1. hydroxylated monoclinic ZrO2(-111) surface (4.5 bridging OH/nm²), C atom (bonded to H, 2 C and Mg; one of 5 alike) of intact adsorbed MgCp2, coverage 0.75 per nm²: PBEsol ΔSCF on r2SCAN+rVV10 geometries (remark: its lab check passed, but had no case like this; partly dissociated, with a bond stretched by over 18%; a bond of the surface opens) C 1s core-level binding energy (CLBE, from the surface's pre-adsorption vacuum level, aligned to one measured peak) 288.22 eV
2. symmetrically dimerized bare diamond(100)(2×1) surface, surface C atom (bonded to 3 C, and to N of the adsorbate; 0.1 Å above the adsorbate-free surface's top heavy atom) beside reacted Hf(NMe2)4 (split into C8H23HfN4 (on C) and H (on C)), coverage 0.99 per nm²: r2SCAN ΔSCF on r2SCAN+rVV10 geometries (remark: its lab check passed, but had no case like this; other products may be lower) C 1s core-level binding energy (CLBE, from the surface's pre-adsorption vacuum level, aligned to one measured peak) 291.11 eV, ΔBE(C 1s) vs. the substrate peak 0.16 eV, initial-state contribution to the C 1s core-level shift relative to the substrate peak 0.32 eV, final-state (screening) contribution to the C 1s binding energy shift from the substrate line -0.16 eV
3. clean Al(111), C atom (bonded to 2 F and C, and to Al of the surface; one of 2 alike) of intact adsorbed hexafluorobutadiene, coverage 0.91 per nm²: RPBE ΔSCF on r2SCAN+rVV10 geometries (remark: its lab check passed, but had no case like this; at best metastable, as a reacted form is lower) C 1s binding energy (referenced to the Fermi level, calibrated to one measured line) 287.58 eV
4. hydroxylated wurtzite ZnO(10-10), with 3.0 terminal OH, 3.0 bridging OH and 3.0 H2O per nm², C atom (in C6H18N3Zr; bonded to 3 H and N; one of 6 alike) of the adsorbed product of the step O-H* + Zr(NMe2)4 → O-Zr(NMe2)3* + HNMe2, coverage 0.75 per nm²: PBEsol ΔSCF on r2SCAN+rVV10 geometries (remark: its lab check passed, but had no case like this; the product may have lower forms) C 1s core-level binding energy (CLBE, from the surface's pre-adsorption vacuum level, aligned to one measured peak) 289.88 eV
5. bare β-Ga2O3(010), C atom (in C2H6Al; bonded to 3 H and Al) of reacted AlMe3 (split into C2H6Al (on Ga and O) and CH3 (on Ga)), coverage 0.73 per nm²: PBEsol ΔSCF on r2SCAN+rVV10 geometries (remark: its lab check passed, but had no case like this; the surface is metastable, as it has a lower form; other products may be lower) C 1s core-level binding energy (CLBE, from the surface's pre-adsorption vacuum level, aligned to one measured peak) 289.57 eV
6. fluorinated monoclinic HfO2(-111), with 18.3 F per nm², C atom (bonded to 3 H and Si; one of 3 alike) of intact adsorbed SiMe3(OMe), coverage 0.76 per nm²: HSE06 ΔSCF on r2SCAN+rVV10 geometries (remark: its lab check passed, but had no case like this; the surface is metastable, as it has a lower form; a bond of the surface opens) C 1s core-level binding energy (CLBE, from the surface's pre-adsorption vacuum level, aligned to one measured peak) 290.92 eV
7. (101) surface of α-cristobalite SiO2 with a single-silanol density of 4.9 nm⁻², C atom (bonded to 3 H and C; one of 4 alike) of intact adsorbed Zr(OEt)4, coverage 0.61 per nm²: r2SCAN ΔSCF on r2SCAN+rVV10 geometries (remark: its lab check passed, but had no case like this) C 1s core-level binding energy (CLBE, from the surface's pre-adsorption vacuum level, aligned to one measured peak) 290.16 eV
8. 4H-SiC(0001) with a monolayer of OH (one on each top Si site), C atom (in CHF2; bonded to H and 2 F, and to O of the surface) of reacted CF2 (turned into CHF2 (with H from the slab, on O)), coverage 1.02 per nm²: PBEsol ΔSCF on r2SCAN+rVV10 geometries (remark: an idealized termination; other products may be lower) C 1s core-level binding energy (CLBE, from the surface's pre-adsorption vacuum level, aligned to one measured peak) 295.52 eV, ΔBE(C 1s) vs. the substrate peak 7.65 eV
9. clean Mo(110), C atom (in C5H5Co; bonded to H, 2 C and Co; one of 5 alike) of the adsorbed product of the step CoCp2 → Co(C5H5)* + C5H5*, coverage 0.89 per nm²: r2SCAN ΔSCF on r2SCAN+rVV10 geometries (remark: its lab check passed, but had no case like this; the product may have lower forms) C 1s binding energy (referenced to the Fermi level, calibrated to one measured line) 284.57 eV
10. p(2×2)-O/Ir(111) (0.25 ML, fcc hollow), C atom (in C2H6ClSi; bonded to 3 H and Si; one of 2 alike) of reacted SiMe2Cl2 (split into C2H6ClSi (on Ir and O) and Cl (on Ir)), coverage 0.98 per nm²: RPBE ΔSCF on r2SCAN+rVV10 geometries (remark: its lab check passed, but had no case like this; other products may be lower) C 1s binding energy (referenced to the Fermi level, calibrated to one measured line) 283.73 eV
11. clean Pt(111), C atom (bonded to 3 F and C; C-F 1.34 Å, C-C 1.53 Å) of intact adsorbed hexafluoroacetylacetone (enol), coverage 0.94 per nm²: r2SCAN ΔSCF on r2SCAN+rVV10 geometries (remark: its lab check passed, but had no case like this) C 1s binding energy (referenced to the Fermi level, calibrated to one measured line) 291.38 eV
12. bare GaAs(110) surface, C atom (in C2H5; bonded to 2 H and C, and to Ga of the surface) of reacted GaEt3 (split into C4H10Ga (on As) and C2H5 (on Ga)), coverage 0.74 per nm²: r2SCAN ΔSCF on r2SCAN+rVV10 geometries (remark: its lab check passed, but had no case like this; other products may be lower) C 1s core-level binding energy (CLBE, from the surface's pre-adsorption vacuum level, aligned to one measured peak) 288.10 eV
13. clean C54-TiSi2(001), C atom (bonded to O and Mo, and to Ti of the surface) of intact adsorbed Mo(CO)6, coverage 0.64 per nm²: RPBE ΔSCF on r2SCAN+rVV10 geometries (remark: its lab check passed, but had no case like this; the thin slab distorts; the surface is metastable, as it has a lower form; at best metastable, as a reacted form is lower) C 1s binding energy (referenced to the Fermi level, calibrated to one measured line) 285.45 eV
14. bare (0001)-oriented β-Si3N4 surface, C atom (in CH3; bonded to 3 H, and to Si of the surface; one of 2 alike) of reacted AlMe2(OiPr) (split into Al (on N), 2 × CH3 (on Si) and C3H7O (on Si)), coverage 0.67 per nm²: HSE06 ΔSCF on r2SCAN+rVV10 geometries (remark: its lab check passed, but had no case like this; the surface is metastable, as it has a lower form; other products may be lower) C 1s core-level binding energy (CLBE, from the surface's pre-adsorption vacuum level, aligned to one measured peak) 289.51 eV
15. clean Ru(0001), C atom (bonded to 3 C and Hf) of intact adsorbed Hf(MeCp)2Me(OMe), coverage 0.63 per nm²: RPBE ΔSCF on r2SCAN+rVV10 geometries (remark: its lab check passed, but had no case like this; partly dissociated, with a bond stretched by over 18%; at best metastable, as a reacted form is lower) C 1s binding energy (referenced to the Fermi level, calibrated to one measured line) 284.75 eV
16. hydroxylated bixbyite In2O3(111) surface with 3.4 bridging OH groups per nm², C atom (in C2H6InO; bonded to 3 H and O) of the adsorbed product of the step O-InMe2* + H2O2 → O-InMe(OMe)* + H2O (earlier: InMe3 binds at O-H and loses Me as CH4), coverage 0.56 per nm²: r2SCAN ΔSCF on r2SCAN+rVV10 geometries (remark: its lab check passed, but had no case like this; the product may have lower forms) C 1s core-level binding energy (CLBE, from the surface's pre-adsorption vacuum level, aligned to one measured peak) 290.49 eV
17. bare Rh(111), C atom (in CH2; bonded to 2 H, and to 3 Rh of the surface) of the adsorbed product of the step Me* → CH2* + H* (earlier: Me is adsorbed alone), coverage 1.01 per nm²: r2SCAN ΔSCF on r2SCAN+rVV10 geometries (remark: the product may have lower forms) C 1s binding energy (referenced to the Fermi level, calibrated to one measured line) 283.62 eV
18. chlorinated α-Al2O3(0001), with 5.1 terminal Cl and 5.1 bridging OH per nm², C atom (in C4H10AlO; bonded to 3 H and C; 0.6 Å above the adsorbate-free surface's top heavy atom) of the adsorbed product of the step O-H* + AlMe2(OiPr) → O-AlMe(OiPr)* + CH4, coverage 0.73 per nm²: PBEsol ΔSCF on r2SCAN+rVV10 geometries (remark: its lab check passed, but had no case like this; the product may have lower forms) C 1s core-level binding energy (CLBE, from the surface's pre-adsorption vacuum level, aligned to one measured peak) 290.97 eV
19. clean Ti(0001), C atom (in C6H12NSi2; bonded to 3 H and Si; C-Si 1.86 Å) of reacted SiMe3(NHSiMe3) (split into C6H12NSi2 (on Ti) and 7 × H (on Ti)), coverage 0.84 per nm²: PBEsol ΔSCF on r2SCAN+rVV10 geometries (remark: its lab check passed, but had no case like this; other products may be lower; the hole is probably overscreened in this small cell; a charge-transfer final state, so the main line may lie higher) C 1s binding energy (referenced to the Fermi level, calibrated to one measured line) 284.76 eV
20. a-InGaZnO4 with OH coverage of 6.9 nm⁻², C atom (in C12H33HfN4; bonded to 3 H and C; one of 4 alike) of reacted Hf(NEtMe)4 (turned into C12H33HfN4 (with H from the slab, on Ga and O)), coverage 0.43 per nm²: r2SCAN ΔSCF on r2SCAN+rVV10 geometries (remark: its lab check passed, but had no case like this; one small patch, and a learned potential made the glass; the surface is metastable, as it has a lower form; other products may be lower) C 1s core-level binding energy (CLBE, from the surface's pre-adsorption vacuum level, aligned to one measured peak) 289.68 eV
21. bare AlN(10-10) surface, C atom (in C9H24HfN3; bonded to 3 H and N; C-N 1.45 Å; one of 2 alike) of reacted Hf(NEtMe)4 (split into C9H24HfN3 (on Al and N) and C3H8N (on Al)), coverage 0.59 per nm²: PBEsol ΔSCF on r2SCAN+rVV10 geometries (remark: its lab check passed, but had no case like this; other products may be lower) C 1s core-level binding energy (CLBE, from the surface's pre-adsorption vacuum level, aligned to one measured peak) 290.94 eV
22. hydroxylated bixbyite Y2O3(111) surface with 3.1 bridging OH groups per nm², C atom (in CHO2; bonded to H and 2 O) of reacted HCOOH (split into CHO2 (on Y) and H (on O)), coverage 0.52 per nm²: PBEsol ΔSCF on r2SCAN+rVV10 geometries (remark: its lab check passed, but had no case like this; other products may be lower; less sure, as electrons probably drifted into a level that the hole pulls down) C 1s core-level binding energy (CLBE, from the surface's pre-adsorption vacuum level, aligned to one measured peak) 292.49 eV
23. bare MgO(100) surface, C atom (bonded to 3 H and C; one of 2 alike) of intact adsorbed AlMe2(OiPr), coverage 0.71 per nm²: HSE06 ΔSCF on r2SCAN+rVV10 geometries (remark: its lab check passed, but had no case like this) C 1s core-level binding energy (CLBE, from the surface's pre-adsorption vacuum level, aligned to one measured peak) 289.30 eV
24. Cl–Si(111) (one Si–Cl bond per top-layer atom), C atom (in C4H10AlO; bonded to 3 H and C; one of 2 alike) of reacted AlMe2(OiPr) (split into C4H10AlClO (with Cl from the slab, with no bond to the surface) and CH3 (on Si)), coverage 0.87 per nm²: r2SCAN ΔSCF on r2SCAN+rVV10 geometries (remark: its lab check passed, but had no case like this; other products may be lower) C 1s core-level binding energy (CLBE, from the surface's pre-adsorption vacuum level, aligned to one measured peak) 289.56 eV
25. bare TiN(100) surface, C atom (in C2H6N; bonded to 3 H and N; C-N 1.46 Å; one of 3 alike) of the adsorbed product of the step Hf(NMe2)3* → Hf(NMe2)2* + NMe2* (earlier: Hf(NMe2)4 dissociates at its bond to NMe2), coverage 0.86 per nm²: r2SCAN ΔSCF on r2SCAN+rVV10 geometries (remark: its lab check passed, but had no case like this; the program warned about the relaxation's electronic state; the product may have lower forms) C 1s binding energy (referenced to the Fermi level, calibrated to one measured line) 285.83 eV
26. clean Ni(111), C atom (in C6H5CoO; bonded to O and Co, and to 3 Ni of the surface) of the adsorbed product of the step CoCp(CO)2 → Co(C5H5)(CO)* + CO*, coverage 1.20 per nm²: PBEsol ΔSCF on r2SCAN+rVV10 geometries (remark: its lab check passed, but had no case like this; the product may have lower forms) C 1s binding energy (referenced to the Fermi level, calibrated to one measured line) 285.41 eV
27. clean Cu(111), C atom (bonded to H and C, and to 3 Cu of the surface; one of 2 alike) of intact adsorbed C2H2, coverage 1.14 per nm²: PBEsol ΔSCF on r2SCAN+rVV10 geometries C 1s binding energy (referenced to the Fermi level, calibrated to one measured line) 283.80 eV
28. H–Ge(111) (one Ge–H bond per top-layer atom), C atom (in C3H9Si; bonded to 3 H and Si; one of 3 alike) of the adsorbed product of the step Ge-H* + SiMe3(NMe2) → Ge-SiMe3* + HNMe2, coverage 0.80 per nm²: PBEsol ΔSCF on r2SCAN+rVV10 geometries (remark: its lab check passed, but had no case like this; the product may have lower forms) C 1s core-level binding energy (CLBE, from the surface's pre-adsorption vacuum level, aligned to one measured peak) 288.76 eV
29. bare Pd(111), C atom (in C5O5W; bonded to O and W; one of 2 alike) of reacted W(CO)6 (split into C5O5W (on Pd) and CO (on Pd)), coverage 0.95 per nm²: PBEsol ΔSCF on r2SCAN+rVV10 geometries (remark: its lab check passed, but had no case like this; other products may be lower) C 1s binding energy (referenced to the Fermi level, calibrated to one measured line) 285.68 eV
30. NiSi(010) (clean surface, Pnma indexing, b = shortest axis), C atom (bonded to 2 H, N and C; C-N 1.49 Å, C-C 1.52 Å; one of 2 alike) of intact adsorbed SiH2(NEt2)2, coverage 0.44 per nm²: RPBE ΔSCF on r2SCAN+rVV10 geometries (remark: its lab check passed, but had no case like this; the thin slab distorts; the surface is metastable, as it has a lower form) C 1s binding energy (referenced to the Fermi level, calibrated to one measured line) 285.82 eV
31. OH-terminated anatase TiO2(001) (4.7 terminal OH nm⁻²), C atom (bonded to 3 H and C) of intact adsorbed butanal, coverage 0.78 per nm²: HSE06 ΔSCF on r2SCAN+rVV10 geometries (remark: the real surface's full reconstruction is left out; at best metastable, as a reacted form is lower; a bond of the surface opens) C 1s core-level binding energy (CLBE, from the surface's pre-adsorption vacuum level, aligned to one measured peak) 290.56 eV
32. clean Co(0001), C atom (bonded to H, 2 C and Co; one of 5 alike) of intact adsorbed CoCp(CO)2, coverage 1.19 per nm²: r2SCAN ΔSCF on r2SCAN+rVV10 geometries (remark: its lab check passed, but had no case like this) C 1s binding energy (referenced to the Fermi level, calibrated to one measured line) 284.41 eV